[DFT-r2SCAN] As4 Ni2 Pd2 Ti2 Zr1 in Pm: average partial charge on zirconium by Bader partitioning = 1.65 e, average partial charge on titanium by Bader partitioning = 1.47 e, average partial charge on nickel by Bader partitioning = -0.18 e, average partial charge on palladium by Bader partitioning = -0.44 e, average partial charge on arsenic by Bader partitioning = -0.84 e
[DFT-r2SCAN] ZrAuGa intermetallic in P-6m2: average partial charge on zirconium by Bader partitioning = 1.66 e, average partial charge on gold by Bader partitioning = -1.49 e, average partial charge on gallium by Bader partitioning = -0.17 e
[r2SCAN+U] ZnCrRhO4 in Imma: average partial charge on zinc by Bader partitioning = 1.34 e, average partial charge on chromium by Bader partitioning = 1.86 e, average partial charge on rhodium by Bader partitioning = 1.34 e, average partial charge on oxygen by Bader partitioning = -1.14 e
[DFT-r2SCAN] Sr3SnGe3 in Cmcm: average partial charge on strontium by Bader partitioning = 1.33 e, average partial charge on tin by Bader partitioning = -0.57 e, average partial charge on germanium by Bader partitioning = -1.14 e
[DFT-r2SCAN] gallium titanium vanadium oxide (GaTiVO6) in P4_2nm: average partial charge on gallium by Bader partitioning = 2.05 e, average partial charge on titanium by Bader partitioning = 2.37 e, average partial charge on vanadium by Bader partitioning = 2.41 e, average partial charge on oxygen by Bader partitioning = -1.14 e
[DFT-r2SCAN] B1 S1 Ta2 in P6_3/mmc: average partial charge on tantalum by Bader partitioning = 1.54 e, average partial charge on boron by Bader partitioning = -1.78 e, average partial charge on sulfur by Bader partitioning = -1.29 e
[DFT-r2SCAN] ytterbium iridium boride (YbIr3B2) in P6/mmm: average partial charge on ytterbium by Bader partitioning = 1.48 e, average partial charge on iridium by Bader partitioning = -0.55 e, average partial charge on boron by Bader partitioning = 0.09 e
[DFT-r2SCAN] lithium bismuth sulfide (Li3Bi7S12) in C2/m: average partial charge on lithium by Bader partitioning = 0.91 e, average partial charge on bismuth by Bader partitioning = 1.36 e, average partial charge on sulfur by Bader partitioning = -1.02 e
[DFT-r2SCAN] calcium aluminum silicide (Ca2AlSi) in P2_1/m: average partial charge on calcium by Bader partitioning = 1.35 e, average partial charge on aluminum by Bader partitioning = -0.26 e, average partial charge on silicon by Bader partitioning = -2.44 e
[DFT-r2SCAN] Li6Ir2Ga intermetallic in R-3m: average partial charge on lithium by Bader partitioning = 0.84 e, average partial charge on iridium by Bader partitioning = -2.17 e, average partial charge on gallium by Bader partitioning = -0.71 e
[DFT-r2SCAN] AgIn5 in P4/mmm: average partial charge on silver by Bader partitioning = -0.29 e, average partial charge on indium by Bader partitioning = 0.06 e
[DFT-r2SCAN] Fr2Pb2Ge2O7 in P-3m1: average partial charge on francium by Bader partitioning = 0.88 e, average partial charge on lead by Bader partitioning = 1.26 e, average partial charge on germanium by Bader partitioning = 2.45 e, average partial charge on oxygen by Bader partitioning = -1.31 e
[DFT-r2SCAN] hafnium zirconium nitride (Hf6Zr3N) in Cmc2_1: average partial charge on hafnium by Bader partitioning = 0.03 e, average partial charge on zirconium by Bader partitioning = 0.60 e, average partial charge on nitrogen by Bader partitioning = -1.98 e
[DFT-r2SCAN] gallium tin germanide (GaSn2Ge) in I-42d: average partial charge on gallium by Bader partitioning = 0.00 e, average partial charge on tin by Bader partitioning = 0.18 e, average partial charge on germanium by Bader partitioning = -0.35 e
[DFT-r2SCAN] Y2PdAl6Si4 in R-3m: average partial charge on yttrium by Bader partitioning = 1.66 e, average partial charge on palladium by Bader partitioning = -3.84 e, average partial charge on aluminum by Bader partitioning = 1.80 e, average partial charge on silicon by Bader partitioning = -2.57 e
[DFT-r2SCAN] tantalum niobium nickel phosphide (TaNbNiP) in P2_1/m: average partial charge on tantalum by Bader partitioning = 1.18 e, average partial charge on niobium by Bader partitioning = 1.12 e, average partial charge on nickel by Bader partitioning = -0.94 e, average partial charge on phosphorus by Bader partitioning = -1.36 e